monoclinic Al2Mo3O12 by HSE06+D3 (remark: D3 may have made this false) → static ε_r 6.7